DFT results

When Zn on Al's site next to a vacancy of O in alpha-Al2O3 (space group R-3c) (charge +1, atom: Al with 5 O at 1.79 to 1.94 Å, 2.1 Å from the defect) is calculated with PBEsol ΔSCF on r²SCAN geometries (remark: such values missed their lab check, which had only other elements), the Al 2p core-electron binding energy shift (ΔCEBE) relative to the pristine lattice is 0.72 eV.